Computed values

NbScO4 (space group P21/c) / DFT (r2SCAN) / depth of the self-trapped hole's level 1.96 eV / hole self-trapping energy 0.719 eV
Na2Pb3S4 (space group C2/m) / optB86b-vdW / magnetic moment 0.00 μB per atom
Mg3HfCu8H (space group Cm) / DFT (r2SCAN) / magnetic moment 0.00 μB per atom
VBiCa2O6 (space group Cmc21) / r2SCAN+rVV10 / formation energy -2.75 eV per atom